TASK gives a C dangling bond (backed by three Si) near the interface of SiO2 on the polar faces of 4H-SiC (model 4) (1.0 Å into the 4H-SiC from interface 2, the C face, (000-1), of 4H-SiC against SiO2) (remark: one site in one model; the same calculation in HSE06 failed its lab check) a thermodynamic transition level ε(0/-1) relative to the 4H-SiC valence band maximum of 1.26 eV.